{"formula": "CrB-type ScSi", "sg": "Cmcm", "xc": "PBEsol", "V/N [Å3/atom]": 17.6}
{"formula": "ZnInS2Cl", "sg": "I-4", "xc": "HSE06", "V/N [Å3/atom]": 25.4}